When neutral Va_Sb (site 2 of 4) in AlGa₃Sb₄ [Pm, #6] (32-atom cell, from the pure elements) is calculated with TM (remark: doubtful: it includes the strain energy of another functional's geometry), the ΔEf is 3.0 eV.

We ran r2SCAN+D3(BJ)-ATM on neutral Va_O (site 4 of 4) in V₂ZnO₄ [R3m, #160] (28-atom cell, from the pure elements) (remark: doubtful: it includes the strain energy of another functional's geometry) and found that its ΔEf is 5.5 eV.

When neutral Hᵢ in AlNiTi₂ [P4/mmm, #123] (32-atom cell, from the pure elements) is calculated with mBEEF (remark: doubtful: it includes the strain energy of another functional's geometry), the ΔEf is -0.2 eV.

When neutral Sb_As (site 2 of 4) in Ga₈PAs₄Sb₃ [Cm, #8] (32-atom cell, from the pure elements) is calculated with HSE06, the ΔEf is 0.5 eV.

When neutral Hᵢ in Cr₄W [I4/m, #87] (25-atom cell, W-rich) is calculated with r2SCAN, the ΔEf is 0.4 eV.

We ran r2SCAN+D3(BJ) on a neutral Li-on-Ru antisite in LiSc2RuO6 [P21/c] (40-atom cell, from the pure elements) (remark: not the ground state) and found that its ΔEf is 4.1 eV.

We ran r2SCAN+rVV10+SOC on neutral Va_Zr in Ta₂ZrHfGe₂ [I4mm, #107] (30-atom cell, from the pure elements) (remark: doubtful: it includes the strain energy of another functional's geometry) and found that its ΔEf is 4.8 eV.

When neutral Va_Nb (3-fold site) in Nb₅B₂As [Fmmm, #69] (32-atom cell, from the pure elements) is calculated with HSE06 (remark: doubtful: it includes the strain energy of another functional's geometry), the ΔEf is 4.6 eV.